crystal; symmetry; case; method; remark; heat of formation [eV atom⁻¹]
AgCuGeS3; Cm; -; SevenNet-l3i5 (machine-learned potential); -; -0.27
AsBa2BiZn; Cmc21; -; PET-OMat-S (machine-learned potential); -; -0.80
AlCuGaNi; F-43m; -; r²SCAN; -; -0.32
AgCu4Pd; F-43m; -; PBEsol; -; 0.01
Cu2In2O5Se2Sr3; I4/mmm; -; PBEsol; -; -1.73
C5CrHfTi3; R3m; -; SCAN+rVV10; -; -0.75
CdPb6STe6; R3m; -; TM; doubtful: it includes the strain energy of another functional's geometry; -0.39
Zr3O5; C2/c; -; PBEsol; -; -3.19
Cu3SbTe4; Pmm2; Amm2 ordered phase; PBEsol; -; 0.02
Bi2PS2; C2/m; -; PBEsol; -; -0.22
Bi2NPZn6; Fm-3m; -; PBEsol; -; 0.25
Pt7In; Fm-3m; -; HSE06; -; -0.26
Sb4S3; R-3m; -; LDA; doubtful: it relaxed to a cell whose proportions differ from the given one's by over 8%; -0.28
Ag2HgSe2SiTe2; Cm; Cm ordered phase, 50% dissimilar pairs; TM; doubtful: it includes the strain energy of another functional's geometry; -0.07
FeIr4La2Pb3; P-4m2; -; PET-OMat-S (machine-learned potential); -; -0.11
Ba2IKO6; R-3; -; LDA; doubtful: it includes the strain energy of another functional's geometry; -2.14
AgVO3; R-3; -; HSE06; -; -1.72
FeP2Pt; P21/m; -; PET-OMat-S (machine-learned potential); -; -0.44
HfZr2O6; P-3m1; -; LAK; doubtful: it includes the strain energy of another functional's geometry; -3.78
Hg8S3Se4Te; P4/mmm; -; TM; doubtful: it includes the strain energy of another functional's geometry; -0.05
Ba2F2Fe2OSe2; I4/mmm; -; HSE06; -; -2.38
CuMgSn2; Cmcm; -; r²SCAN; -; 0.04
Hg3MgSe2Te2; Cmmm; -; PBEsol; -; -0.25
C2N2S4; P21/c; -; HSE06+D3(BJ); doubtful: it includes the strain energy of another functional's geometry; 0.33